First-principles data

Compound & System & Theory & Remark & Binding energy (positive if bound) relative to 2 separate atoms of interstitial F 3.2 Å into the amorphous SiO2 (Fermi level at the VBM of 4H-SiC) [eV] & Binding energy (positive if bound) relative to 2 separate atoms of interstitial F 3.2 Å into the amorphous SiO2 (Fermi level at mid-gap of 4H-SiC) [eV] & Binding energy (positive if bound) relative to 2 separate atoms of interstitial F 3.2 Å into the amorphous SiO2 (Fermi level at the CBM of 4H-SiC) [eV] \\
\hline
O vacancy with added 2 F near the interface of SiO2 on the polar faces of 4H-SiC & a-SiO$_{2}$, 0.9 Å from interface 1 with the Si-terminated (0001) face of 4H-SiC & r2SCAN meta-GGA & one site in one model; not checked against measurements & 7.36 & 4.76 & 2.15 \\